First-principles data

With HSE06 ΔSCF, we obtain for a Si atom (bonded to 3 O at 1.60 to 1.66 Å and 1 C at 2.03 Å; 1.2 Å from the defect's centre; 1.1 Å into the amorphous SiO2 from the interface at the C face (000-1) of 4H-SiC) at an O vacancy (charge 0; 0.7 Å into the amorphous SiO2 from the interface at the C face (000-1) of 4H-SiC) in a stack of SiO2/4H-SiC structure with polar interfaces (remark: atoms' shifts narrowly missed their lab check; one small model of the interface; the frozen core made Si's shifts 12% too large in test molecules; includes this model's interface dipole) a core-level Si 2p binding-energy shift (relative to the mean line inside the 4H-SiC without the defect) of 1.97 eV.